DFT results

transition-state theory on rev-vdW-DF2//r2SCAN+rVV10 gives the etch step (*O)SiF3 + H2O(g) → *OH + SiF3(OH)(g) (H2O breaking the last Si-O back bond; once the site has reacted with 2 HF) on amorphous SiO2 with 4.1 OH per nm² (at a site where one Si atom starts bonded to F at 1.57, F at 1.57, F at 1.57, O at 1.59 Å, 1.45 nm² cell) (remark: r2SCAN+rVV10 missed its lab check on barriers; one patch of a glass that a learned potential made; one site of one small amorphous model; the surface is metastable, as it has a lower form) a log10 of the reaction rate per free site (s⁻¹) from the gas at 1 Torr and 250 °C of -4.8, a log10 of the reaction rate per free site (s⁻¹) from the gas at 1 Torr and 600 °C of -2.3, a log10 of the unimolecular rate constant in s⁻¹ at 25 °C, adsorbed state to transition state of -10.9, a log10 of the unimolecular rate constant in s⁻¹ at 250 °C, adsorbed state to transition state of -1.2 and a log10 of the unimolecular rate constant in s⁻¹ at 600 °C, adsorbed state to transition state of 4.0.
transition-state theory on HSE06-D3(BJ)//r2SCAN+rVV10 with a ωB97M-V cluster correction predicts that the etch step (*Si)GeBr3 + H2O(g) → *SiH + GeBr3(OH)(g) (H2O breaking the last Ge-Si back bond) on Si(111):H (1 H per top Si) (1.15 nm² cell) (remark: r2SCAN+rVV10 missed its lab check on barriers) has a log10 of the reaction rate per free site in s⁻¹ from the gas phase at 1 Torr and 25 °C of -38.1, a log10 of the reaction rate per free site in s⁻¹ from the gas phase at 1 Torr and 250 °C of -20.7, a log10 of the reaction rate per free site in s⁻¹ from the gas phase at 1 Torr and 600 °C of -11.2, a common logarithm of the rate coefficient in s⁻¹ for crossing the barrier from the adsorbed state at 25 °C of -32.3 and a common logarithm of the rate coefficient in s⁻¹ for crossing the barrier from the adsorbed state at 250 °C of -13.7.
transition-state theory on HSE06-D3(BJ)//r2SCAN+rVV10 with a ωB97M-V cluster correction gives the etch step (*Ge)(*Si)Si(OH)2 + H2O(g) → (*Ge)Si(OH)3 + *SiH (H2O breaking the Si-Si back bond; once the site has reacted with 1 H2O) on Si₀.₅Ge₀.₅(100)-(2×1):H (one H per dimer atom) (at the Si that starts bonded to O at 1.64, O at 1.65, Si at 2.36 and Ge at 2.41 Å, whose 2.36 Å bond breaks, 1.22 nm² cell) (remark: r2SCAN+rVV10 missed its lab check on barriers; one random arrangement of the alloy) a log10 of the reaction rate per free site in s⁻¹ from the gas phase at 1 Torr and 25 °C of -13.6, a log10 of the reaction rate per free site in s⁻¹ from the gas phase at 1 Torr and 250 °C of -7.0, a log10 of the reaction rate per free site in s⁻¹ from the gas phase at 1 Torr and 600 °C of -3.4, a common logarithm of the rate coefficient in s⁻¹ for crossing the barrier from the adsorbed state at 25 °C of -9.8, a common logarithm of the rate coefficient in s⁻¹ for crossing the barrier from the adsorbed state at 250 °C of -0.5 and a common logarithm of the rate coefficient in s⁻¹ for crossing the barrier from the adsorbed state at 600 °C of 4.4.
transition-state theory on rev-vdW-DF2//r2SCAN+rVV10 predicts that the etch step CF4(g) → CF3 (on 1 Ga and 1 N) + F (on 1 Ga) (CF4 breaking its C-F bond) on bare GaN(10-10) (0.99 nm² cell) (remark: not checked against measurements) has a log10 of the reaction rate per free site in s⁻¹ from the gas phase at 1 Torr and 25 °C of -20.8, a log10 of the reaction rate per free site in s⁻¹ from the gas phase at 1 Torr and 250 °C of -10.8, a log10 of the reaction rate per free site in s⁻¹ from the gas phase at 1 Torr and 600 °C of -5.3, a common logarithm of the rate coefficient in s⁻¹ for crossing the barrier from the adsorbed state at 25 °C of -13.5 and a common logarithm of the rate coefficient in s⁻¹ for crossing the barrier from the adsorbed state at 250 °C of -2.5.
transition-state theory on ωB97M-V//r2SCAN+rVV10 with a CCSD(T) cluster correction predicts that the reaction SiCl2(g) + Cl* → SiCl3* (insertion in a surface bond) at a surface Ge atom on Cl-covered Ge(110) (1.36 nm² cell) (remark: not checked against measurements; includes the strain of a crowded layer) has a log10 of the reaction rate per free site in s⁻¹ from the gas at 1 Torr and 300 °C of -2.5, a log10 of the reaction rate per free site in s⁻¹ from the gas at 1 Torr and 400 °C of -1.9, a log10 of the reaction rate per free site in s⁻¹ from the gas at 1 Torr and 500 °C of -1.5, a log10 of the rate coefficient in s⁻¹ for crossing the barrier out of the adsorbed state at 300 °C of 5.0, a log10 of the rate coefficient in s⁻¹ for crossing the barrier out of the adsorbed state at 400 °C of 6.0 and a log10 of the rate coefficient in s⁻¹ for crossing the barrier out of the adsorbed state at 500 °C of 6.7.